Within HSE06-D3(BJ)//r2SCAN+rVV10, the ligand transfer F* + Zn(CH3)2 → CH3* + ZnF(CH3), which hands CH3 to a top La atom (originally bonded to 9 F) on LaF3(0001) (1.33 nm² surface cell) (remark: not checked against measurements; the ligand ends on another atom) is found to have an overall reaction energy, separated reactants to separated products of 1.81 eV and a product desorption energy of 0.95 eV.

the reaction N2H4* → NH2NH* + H* on Ir(111) precovered with 2.5 Me-amd per nm² (1.61 nm² cell, Me-amd: N,N'-dimethylacetamidinate) was studied in RPBE//rev-vdW-DF2, where its forward activation barrier from the adsorbed reactant equals 0.87 eV and its reverse barrier referenced to the products adsorbed separately equals 0.81 eV.

One N2 molecule in non-crystalline TiO2 (at one cell's bottleneck, in a ring of 6 Ti and 6 O atoms, centred 1.52 Å from the nearest atom of the undisturbed glass, closest contact N to Ti 2.09 Å) was studied in rev-vdW-DF2 on r2SCAN+rVV10 geometries (remark: not checked against measurements; a learned potential made the glass; bonds of the glass change; one of the path's saddles is unconfirmed, so the barrier may be too low; a lower path may be missing), where its bottleneck energy of the easiest permeation path through the glass, relative to the permeant in vacuum equals 3.92 eV and its migration energy E_m (deepest site to the peak of the lowest-barrier path across the glass) equals 2.62 eV.

Within PBEsol, the band of the Hf-O stretch of O bonded to Hf and Mo (mixed with the antisymmetric Hf-O stretch of OH bonded to two Hf; one mode per cell) at the reacting site after the step O-H* + MoO2Cl2 → O-MoO2Cl* + HCl on hydroxylated m-HfO2(001) surface at a bridging OH coverage of 7.6 nm⁻² (cell area 1.1 nm²) (remark: such values missed their lab check in r2SCAN+rVV10; the product may have lower forms; less sure, as it couples to atoms that were held) is found to have a harmonic normal-mode frequency of 410 cm^-1.

Within harmonic transition-state theory on rev-vdW-DF2, the reaction HCN* → CH* + N* on Si-terminated NbSi2(10-12) precovered with 2.0 N per nm² (surface cell area 1.53 nm²) (remark: this method missed its lab check on clean surfaces' barriers; the surface itself rearranges; the search may have missed a lower arrangement of the layer; any barrier to entering the layer is left out) is found to have a common logarithm of the reaction probability per surface collision from the gas phase at 300 °C, layer blocking not included of 0.0.

Within r2SCAN molecular dynamics, the recoil ejection of WH from the surface of surface obtained by adding 7.1 H atoms per nm² to bare W(110) (WH kicked as a unit along the outward surface normal, shared ligands included, 10 W-W, 2 W-H and 2 H-W surface bonds, W 1.07 Å below the topmost atom, 0.85 nm² supercell, T = 0 K, one 11.43 eV recoil trajectory, fragment taken as the kicked atoms with whatever ligands clung to them, less any lost) is found to have a total on-site magnetic moment of the departing fragment's atoms at 167.08 fs of 4.38 μB, a total on-site magnetic moment of the departing fragment's atoms at 215.22 fs of 4.51 μB and a total on-site magnetic moment of the departing fragment's atoms at 267.94 fs of 4.54 μB.

Within r2SCAN on HSE06 geometries, Be incorporated on the Ga sublattice complexed with Ca incorporated on the Ga sublattice in wurtzite gallium nitride in P63mc, No. 186 (charge -1, spin 1/2, about C1 symmetry, nucleus: Ca with 4 N at 2.20 to 2.25 Å, part of the defect, 2.25 Å from the atom with the most spin) is found to have a C_Q(⁴³Ca) of -2.16 MHz and a spin density integrated over the atom's Voronoi cell of 0.045 electrons.

Within HSE06, C on N's site next to Ge on Al's site in wurtzite AlN in P63mc (charge +1, spin 1/2, about Cs symmetry, nucleus: Al with 4 N at 1.88 to 1.93 Å, 4.81 Å from the atom with the most spin) (remark: the isotropic part lacks core polarization) is found to have an aluminum-27 A-tensor principal value closest to zero of 1.68 MHz, an intermediate-magnitude principal value of the ²⁷Al hyperfine tensor of 1.86 MHz and a principal ²⁷Al hyperfine coupling of largest magnitude of 5.87 MHz.

The nitrogen–vacancy centre in C (carbon) in Fd-3m, No. 227 (charge 0, spin 1/2, about Cs symmetry, nucleus: C with 4 C at 1.53 to 1.55 Å, 2.42 Å from the atom with the most spin, mean of 2 alike, the higher in isotropic coupling's size of 2 such) was studied in r2SCAN on HSE06 geometries (remark: may be spin-contaminated), where its spin density integrated over the atom's Voronoi cell equals 0.040 electrons.

Within r2SCAN+rVV10 on rescaled rev-vdW-DF2 geometries, B out-diffusion at the Al/Ru-terminated RuAl(110) surface (B_sub → B_ads at 1.3 atoms nm⁻², minimum-energy sites, subsurface site taken within the first 2.15 Å) (remark: not checked against measurements; the slab may have a lower magnetic state) is found to have an effective barrier for the overall process, ZPE not included of 0.30 eV.

The band of the rock of CH3 bonded to Si (mixed with the Si-C stretch of CH3 bonded to Si; the 3rd highest in wavenumber of 3 such; one mode per cell) at the reacting site before the step O-H* + HfCl4 → O-HfCl3* + HCl on α-cristobalite SiO2(101) with 2.4 trimethylsilyl-capped oxygen atoms and 2.4 OH groups per nm² (cell area 1.6 nm²) was studied in rev-vdW-DF2 (remark: not checked against measurements; one of several forms of this termination), where its infrared intensity per cell for polarization perpendicular to the surface equals 0.0 km/mol.

Within ωB97M-V/C-PCM//B3LYP-D4, the transformation of NH2OH plus GeH(OH)2(GeH3) into GeH(OH)2(ONH2) plus GeH4 under aqueous conditions (un-ionized molecules at 1 M in pure water, without explicit solvation) (remark: checked against only a few measurements) is found to have a ΔG_rxn at 25 °C of -14.5 kJ mol⁻¹.

Within r2SCAN, PtAl2 (platinum dialuminide) in Fm-3m, No. 225 (CaF2-type lattice under a superposed hydrostatic pressure of 8 GPa, sheared in the (001) plane in the [110] direction, other stresses relaxed, referenced to the compressed state) (remark: past the first instability in r2SCAN) is found to have a volume strain ε_V under 10.5% applied shear strain of -0.2 %, a volume strain ε_V under 14% applied shear strain of -0.4 %, a volume strain ε_V under 17.5% applied shear strain of -0.8 %, a volume strain ε_V under 21% applied shear strain of -1.3 %, a volume strain ε_V under 24.5% applied shear strain of -2.0 % and a volume strain ε_V under 28% applied shear strain of -3.0 %.

Within r2SCAN, a Si dangling bond (backed by two Si and one O) near the interface of HfSiO4 on Si(001) (0.7 Å into the Si from interface 1, the upper (001) face of Si against HfSiO4, total charge 0, reaction: among the atoms of Si• + HCl, a step that breaks O-Hf and O-H and forms Si-H and Si-Cl) (remark: one path at one site in one model; a more direct path may be much lower; the start was held apart, and is no minimum; not checked against measurements) is found to have an energy barrier from the initial state to the transition state of 0.40 eV.

Within ωB97M-V/SMD//B3LYP-D4, TS2 (Sc–N bond cleavage, ScN model cluster ScF2(H2O)-NHSc(OH)2(H2O), aqueous F⁻ etchant) (3 further explicit waters, etchant at 1 mol/L, a path on which the metal first binds the new group; at this point: Sc-N breaks and H transfer) is found to have a Wiberg bond index of the Sc–N bond to the leaving group of 0.13, an IAO-derived charge of the scandium center of 1.42 e and a charge of the departing N atom in the intrinsic atomic orbital basis of -1.01 e.

Within DD-RSH-CAM, Ti incorporated on the Al sublattice in normal spinel magnesium aluminate (remark: this method missed its lab check) is found to have a highest stable charge state of 1 e and a lowest stable defect charge state of -1 e.

An In atom (bonded to 6 O; 3.91 Å from the defect) at an O vacancy holding one H (charge -1; as H on metal; the missing O was bonded to 3 In; nearest metals In at 1.7 Å, In at 1.9 Å, In at 2.2 Å, In at 3.3 Å and In at 3.7 Å) in amorphous In2O3 (a-In2O3) was studied in LAK on r2SCAN geometries (remark: such values missed their lab check, which had only other elements; a learned potential made the glass; the structure isn't a minimum in HSE06; it may ionize in a larger cell; metals trap two of the electrons, and in HSE06 such forms are almost never as stable as charge +1), where its quadrupole coupling constant C_Q of ¹¹⁵In equals 261 MHz.

I incorporated on the Se sublattice in zinc-blende ZnSe was studied in r2SCAN with HSE06 band edges + a hydrogenic model with r2SCAN's band mass (remark: the host's gap may be too narrow; this method missed its lab check), where its E(0/+) - E_VBM equals 2.40 eV and its E_CBM - E(0/+) equals 0.02 eV.

Within HSE06 on r2SCAN geometries, an O atom (bonded to 4 In; 3.68 Å from the defect) at an O vacancy holding one H (charge -1; as H on metal; the missing O was bonded to 2 In and 2 Zn; nearest metals In at 1.7 Å, Zn at 1.9 Å, In at 2.1 Å, Zn at 2.4 Å and Ga at 3.4 Å) in melt-quenched amorphous InGaZnO4 (quench rate 3 K/ps) (remark: such values missed their lab check; a learned potential made the glass; it may ionize in a larger cell; metals trap two of the electrons, and in HSE06 such forms are almost never as stable as charge +1; the sign means little, as η is near 1) is found to have a ¹⁷O NMR quadrupolar coupling parameter C_Q of 1.61 MHz.

Within r2SCAN, In on B's site in NbB2 in P6/mmm is found to have a Bader charge on In of -0.31 e, an In site moment, m(In) of 0 μB, a relaxation volume of 19.1 Å^3, a minimum In-B distance of 2.09 Å and a minimum In-Nb distance of 2.64 Å.

the aqueous cleavage of the Si-N bond of Si(OPO(OH)2)(OH)2-NHSiH3 (a cluster model of nitride in phosphoric acid) by H3PO4 with H3O⁺ (associative alternative to the most favorable pathway found, 1 M etchant as a preformed complex, 3 added explicit waters) was studied in LC-ωPBE-D3(BJ)/SMD//B3LYP-D4 (remark: this method missed its lab check; ωB97M-V's Si-N barriers are far below those from measured etch rates), where its maximum Gibbs energy rise from the reactants or any minimum to a later transition state at 25 °C equals 31.9 kJ mol⁻¹.

Within transition-state theory on HSE06//r2SCAN+rVV10, one boron atom adsorbed on a 1T-phase HfS2 monolayer (remark: the same calculation in r2SCAN+rVV10 missed its lab check on barriers; the program warned about an electronic state; may depend on the cell and k-mesh; the prefactor is assumed, and may be tenfold off) is found to have a site-to-site jump frequency per path along the easiest direction at 25 °C of 2.7e+06 s⁻¹, a site-to-site jump frequency per path along the easiest direction at 100 °C of 6.5e+07 s⁻¹, a site-to-site jump frequency per path along the easiest direction at 250 °C of 2.6e+09 s⁻¹ and a site-to-site jump frequency per path along the easiest direction at 400 °C of 2.1e+10 s⁻¹.

An O atom (bonded to 3 Ga; 3.25 Å from the defect) at an O vacancy (charge 0; the missing O was bonded to 1 In and 2 Ga; nearest metals Ga at 1.4 Å, In at 2.0 Å, Ga at 2.7 Å, Ga at 2.9 Å and Ga at 3.3 Å) in amorphous In-Ga oxide (In:Ga = 1:5) was studied in r2SCAN (remark: such values missed their lab check; a learned potential made the glass), where its ¹⁷O NMR quadrupolar coupling parameter C_Q equals 6.00 MHz and its electric field gradient asymmetry parameter equals 0.19.

bilayer α-In2Se3-type In2S3 with neither fourfold side at the interface, sliding from AbBcA BaCcB to AbBcA CbAaC stacking (out-of-plane pressure of 1 GPa, stacking labeled bottom to top, anions in uppercase) was studied in r2SCAN+rVV10 (remark: not checked against measurements; a layer's own planes slip at some shifts, so it may keep its form only by symmetry), where its formation energy of a shear domain wall within the FK model equals 0.901 eV/nm, its Frenkel-Kontorova tensile soliton energy equals 1.612 eV/nm and its FK-model width of a tensile domain boundary equals 5.20 nm.